DFT results

KSrZrNbO6 (F-43m); optB88-vdW (remark: without LO-TO splitting); highest optical phonon frequency at Γ: 859 cm⁻¹
CuBaGaF6 (P312); DFT (PBE); average electron effective mass: 0.59 m0
Cs2SiSe3 (C2/m), shear strain of +3.6% between the [001] and [010] directions; DFT (PBEsol); average electron effective mass: 1.21 m0
WSeS (P-3m1), +1.2% axial strain in the [1-100] direction; PBE+D3(BJ); reciprocal of the direction-averaged inverse hole effective mass: 0.705 m0; elastic strain energy: 1.713 meV atom⁻¹; uniaxial stress (tension positive): 2.523 GPa
Cd2MgZnTe4 (Ama2); DFT (PBE); average electron effective mass: 0.10 m0
W2MoS6, sheet, +0.8% uniaxial strain in its plane, at right angles to a shortest lattice vector; DFT (PBEsol); ionization potential: 5.8 eV
ordered Hf0.5Zr0.5O2 (P-4m2); PET-OMat-S (machine-learned potential); mean atomic volume: 11 Å^3/atom
LaVO3 (R-3c), in the unit cell of LaNiO3; DFT (PBEsol); mean density of states in a window of roughly ±0.2 eV centred on E_F: 0.602 states/eV per atom; spin polarization ratio near the Fermi energy: 53.38 %; maximum local spin moment: 1.235 Bohr magnetons [experimental value: unstrained LaVO3 (distorted perovskite): ordered moment 1.3 μB (for V, 4.2 K, neutron diffraction)]